Calculated properties

## orthorhombic Ge1 Sb1 Sc2 (Cmcm)
r2SCAN meta-GGA results
density ρ: 5.30 g/cm³
formation energy ΔE_cp relative to the most competing phases: 63 meV atom⁻¹
E_coh: 4.56 eV per atom
D(E_F): 0.33 per eV per atom